Relaxed structures from a DFT study of N on P's site next to a vacancy of Ga in GaP (F-43m)

They can include metastable forms, forms that only their symmetry keeps from distorting, and reference structures, such as a clean host or a free molecule. Many lattices were held, and may come from another functional. Learned potentials proposed many of the starting structures, and made any amorphous part.

A supercell with the defect (107 Ga, 1 N and 107 P atoms, charge -1, net moment 2 μB), relaxed in HSE06:
215
Lattice="0 0 16.3558 0 16.3559 0 -16.3559 0 0" pbc="T T T"
Ga -13.693 2.664 0.017
Ga -8.186 2.729 -0.001
Ga -10.923 5.441 0.008
Ga -0.007 5.445 0.007
Ga -5.455 5.46 -0.001
Ga -13.639 8.189 0.009
Ga -8.167 8.198 0.008
Ga -2.719 8.188 0.007
Ga -10.915 10.913 0.01
Ga -5.39 10.967 0.017
Ga -8.17 13.637 0.007
Ga -10.914 16.349 0.007
Ga 0 10.97 0.059
Ga -13.695 13.631 0.059
Ga -2.571 13.903 0.154
Ga -0.273 16.201 0.155
N -1.589 15.219 1.137
P -15.081 1.274 1.354
P -9.543 1.358 1.362
P -4.081 1.354 1.352
P -12.299 4.056 1.357
P -6.814 4.087 1.359
P -1.367 4.074 1.359
P -14.995 6.813 1.365
P -9.541 6.816 1.361
P -4.084 6.818 1.363
P -12.272 9.546 1.373
P -1.356 9.547 1.369
P -6.782 9.573 1.357
P -9.538 12.269 1.365
P -4 12.356 1.354
P -12.273 14.987 1.369
P -6.8 14.997 1.358
P -15.039 12.314 1.483
Ga -2.571 16.202 2.453
Ga -10.924 2.705 2.722
Ga -5.437 2.711 2.707
Ga -0.001 2.697 2.724
Ga -13.635 5.442 2.725
Ga -8.175 5.45 2.722
Ga -2.719 5.444 2.719
Ga -16.351 8.183 2.731
Ga -10.904 8.178 2.73
Ga -5.431 8.198 2.723
Ga -13.644 10.918 2.74
Ga -8.168 10.909 2.725
Ga -2.667 10.969 2.724
Ga -10.909 13.625 2.731
Ga -5.423 13.631 2.725
Ga -13.695 16.296 2.725
Ga -8.17 16.349 2.719
P -1.371 1.274 4
P -1.244 12.312 4.044
P -15.04 14.871 4.041
P -4 15.002 4
P -12.299 1.331 4.077
P -6.802 1.356 4.078
P -14.998 4.077 4.084
P -9.544 4.075 4.082
P -4.081 4.076 4.078
P -12.263 6.804 4.089
P -6.801 6.818 4.082
P -1.36 6.812 4.086
P -14.979 9.526 4.103
P -9.529 9.537 4.089
P -4.057 9.572 4.077
P -12.252 12.253 4.103
P -6.804 12.272 4.084
P -9.538 14.991 4.087
Ga -13.637 2.709 5.445
Ga -8.17 2.713 5.442
Ga -2.708 2.664 5.389
Ga -5.439 5.445 5.442
Ga -0.001 5.441 5.447
Ga -2.716 8.189 5.443
Ga -16.342 10.917 5.438
Ga -5.436 10.911 5.445
Ga -13.644 13.616 5.438
Ga -8.168 13.631 5.447
Ga -2.667 13.631 5.387
Ga -10.915 16.346 5.443
Ga -5.39 16.339 5.389
Ga 0 16.296 5.385
Ga -10.9 5.441 5.451
Ga -13.623 8.165 5.459
Ga -8.166 8.174 5.451
Ga -10.891 10.897 5.459
P -15.005 1.331 6.784
P -9.544 1.355 6.805
P -4.078 1.352 6.796
P -12.27 4.077 6.812
P -6.812 4.087 6.806
P -1.368 4.056 6.783
P -14.993 6.803 6.819
P -9.536 6.811 6.814
P -4.081 6.818 6.806
P -12.26 9.533 6.822
P -6.803 9.543 6.812
P -1.352 9.545 6.811
P -14.979 12.252 6.83
P -9.529 12.267 6.819
P -4.057 12.279 6.784
P -12.272 14.983 6.81
P -6.782 14.999 6.783
P -1.356 14.987 6.808
Ga -10.905 2.716 8.177
Ga -5.444 2.719 8.16
Ga -0.003 2.705 8.157
Ga -13.631 5.44 8.182
Ga -8.173 5.448 8.175
Ga -2.718 5.441 8.159
Ga -16.351 8.178 8.178
Ga -10.899 8.173 8.183
Ga -5.442 8.179 8.176
Ga -13.623 10.897 8.191
Ga -8.166 10.905 8.182
Ga -2.716 10.913 8.167
Ga -16.351 13.625 8.173
Ga -10.904 13.626 8.178
Ga -5.431 13.633 8.158
Ga -13.639 16.346 8.167
Ga -8.167 16.348 8.158
Ga -2.719 16.349 8.167
P -12.276 1.355 9.538
P -6.817 1.362 9.528
P -1.362 1.358 9.537
P -15 4.075 9.538
P -9.544 4.087 9.538
P -4.089 4.091 9.529
P -12.269 6.811 9.545
P -6.814 6.819 9.537
P -1.365 6.816 9.54
P -9.536 9.542 9.545
P -4.081 9.55 9.538
P -6.801 12.274 9.538
P -1.36 12.269 9.543
P -14.995 14.991 9.543
P -9.541 14.995 9.54
P -4.084 14.993 9.538
P -14.993 9.537 9.553
P -12.263 12.267 9.552
Ga -5.455 0.001 10.896
Ga -13.64 2.713 10.911
Ga -8.182 2.723 10.9
Ga -2.727 2.728 10.896
Ga -10.906 5.448 10.908
Ga -0.003 5.449 10.906
Ga -5.449 5.456 10.899
Ga -13.631 8.174 10.916
Ga -8.174 8.181 10.908
Ga -2.718 8.197 10.915
Ga -10.9 10.905 10.915
Ga -5.439 10.913 10.911
Ga -0.001 10.909 10.914
Ga -13.635 13.631 10.914
Ga -8.175 13.633 10.906
Ga -2.719 13.637 10.912
Ga -10.923 16.348 10.915
Ga -0.007 16.349 10.911
P -15.004 1.355 12.28
P -9.553 1.363 12.265
P -4.099 1.372 12.252
P -12.276 4.087 12.269
P -6.822 4.096 12.26
P -1.367 4.087 12.269
P -15 6.818 12.281
P -9.544 6.818 12.269
P -4.089 6.827 12.265
P -12.27 9.544 12.279
P -6.812 9.55 12.269
P -1.369 9.572 12.3
P -14.998 12.272 12.278
P -9.544 12.274 12.281
P -4.081 12.277 12.279
P -12.299 14.999 12.3
P -6.814 14.997 12.268
P -1.367 14.997 12.282
Ga -8.186 0.001 13.627
Ga -2.745 0.019 13.635
Ga -10.922 2.719 13.637
Ga -5.458 2.732 13.624
Ga -0.019 2.711 13.645
Ga -13.64 5.444 13.643
Ga -8.182 5.456 13.633
Ga -2.727 5.46 13.627
Ga -10.905 8.179 13.64
Ga -5.445 8.195 13.637
Ga -13.637 10.911 13.646
Ga -8.17 10.914 13.643
Ga -5.437 13.649 13.644
Ga -0.003 8.198 13.65
Ga -2.709 10.967 13.691
Ga -10.924 13.633 13.65
Ga -0.001 13.631 13.659
Ga -13.693 16.339 13.692
P -12.285 1.352 15.004
P -6.83 1.372 14.983
P -1.374 1.354 15.002
P -15.004 4.076 15
P -9.553 4.09 14.993
P -4.099 4.103 14.984
P -12.276 6.818 15.001
P -6.817 6.828 14.993
P -1.363 6.818 14.998
P -15.005 9.572 15.025
P -9.544 9.55 15.001
P -4.078 9.559 15.003
P -12.298 12.279 15.025
P -6.802 12.278 15
P -9.543 14.994 14.998
P -4.081 15.004 15.001
P -1.371 12.356 15.082
P -15.082 15.002 15.082
Ga -5.447 0.019 16.336
Ga -2.745 2.721 16.337
